Q: What does rSCAN give for ordered Co2Hf0.5Zr0.5Si2 (C2/m)?
A: The calculated band gap is 0.0 eV.

Task: estimate the PBEsol result for CaZrMn2Co2 (Imm2) (+2% biaxial strain in the (001) plane, other dimensions held).
Answer: calculated band gap 0.0 eV

Task: estimate the PBEsol result for ordered PbZr0.5Ti0.5O3 (Pmm2) (starting from the Pm structure).
Answer: calculated band gap 2.3 eV

Task: estimate the PBEsol result for CdGe4S5 (I4/mmm).
Answer: calculated band gap 0.0 eV